Task: estimate the DD-PBE0 on HSE06 geometries result for La on Zr's site next to N on O's site in HfZrO4 (space group Pc) (polar orthorhombic phase, Hf and Zr in alternate (001) planes, charge +1, spin 1/2, on the O site with 2 Hf and 2 Zr at a mean 2.19 Å, about C1 symmetry, nucleus: Zr with 6 O at 1.97 to 2.25 Å and 1 N at 2.17 Å, 2.17 Å from the atom with the most spin) (remark: the sign means little, as η is near 1).
Answer: quadrupole coupling eQVzz/h of ⁹¹Zr 40.1 MHz

Q: What does r2SCAN on HSE06 geometries give for a complex of oxygen-site chlorine and hydrogen at an interstitial site in monoclinic zirconium dioxide (space group P2₁/c, monoclinic) (charge +1, spin 1/2, on the O site with 3 Zr at a mean 2.09 Å, about C1 symmetry, nucleus: Zr with 7 O at 2.05 to 2.29 Å, 3.17 Å from the atom with the most spin) (remark: not checked against measurements; this charge is never the stable one)?
A: The quadrupole coupling eQVzz/h of ⁹¹Zr is -9.76 MHz.